First-principles data

Within rev-vdW-DF2//r²SCAN+rVV10, the reaction O-AlMe(OiPr)* + H2O2 → O-Al(OMe)(OiPr)* + H2O (oxidant's insertion; following O-H* + AlMe2(OiPr) → O-AlMe(OiPr)* + CH4; the grafted Al is bonded to one O and one OH of the surface) on α-cristobalite SiO<sub>2</sub>(101) surface with 4.9 single silanol groups/nm² (1.63 nm² surface cell) (remark: not checked against measurements) is found to have a ΔE<sub>ads</sub> of the pre-reaction complex (negative when bound) of -0.81 eV, an energy of the separated products relative to the separated reactants of -3.59 eV, an E(separated products) − E(separated reactants) at the best site found of -3.67 eV, a net energy change for adsorption plus surface reaction, starting from separated reactants and excluding product desorption of -4.05 eV and an energy of desorption of the volatile reaction product of 0.46 eV.